Computed values

Formula	Space group	Case	Functional	Remark	Result
NbCuO3	C2/m	-3% isotropic strain within the (100) plane	DFT-PBEsol	doubtful	average high-frequency dielectric constant 6.619; n∞ (orientational average) 2.573
ErCsS2	R-3m	-2.4% isotropic strain within the (0001) plane	DFT-PBEsol	-	out-of-plane strain ε⊥ for the (0001) orientation 1.406 %
LaYAl2	P4/mmm	-	DFT (r2SCAN)	-	ρ × λ parallel to the c axis 27.47 10⁻¹⁶ Ω m²
BaCo2Sn2	I4/mmm	-	LDA+SOC	-	net magnetization 0.1 μ_B/atom
GaAlTe3	Cc	-2% isotropic strain within the (100) plane	hybrid DFT (HSE06)	-	largest Te–ligand distance in the first coordination shell 2.687 Å; out-of-plane strain ε⊥ for the (100) orientation 0.669 %
LaAg2Al3	P6/mmm	on the lattice of LaPd2Al3	MS-PBEl	-	computed bandgap energy 0.0 eV
LaFBr2	P63/mmc	-	HSE06+D3	-	computed smallest direct gap 5.109 eV
Al3Hf6CN2	C2/m	-	PET-OMAD-S (machine-learned potential)	-	V/N 16 Å^3/atom